Simulation summary

Within DFT (PBEsol), A15 Nb₃Ir is found to have a density of states N(E) averaged over approximately EF ± 0.4 eV of 0.757 states/eV per atom.
Within r2SCAN+rVV10, hexagonal YPdAl (space group P-62m) is found to have a density of states N(E) averaged over approximately EF ± 0.4 eV of 0.614 states/eV per atom.
Within DFT-LDA, Ru₃Ti₂Al (space group P-3m1) is found to have a density of states N(E) averaged over approximately EF ± 0.4 eV of 0.455 states/eV per atom.
Within r2SCAN meta-GGA, TaWO₄ (space group I4₁md) is found to have a density of states N(E) averaged over approximately EF ± 0.4 eV of 0.300 states/eV per atom.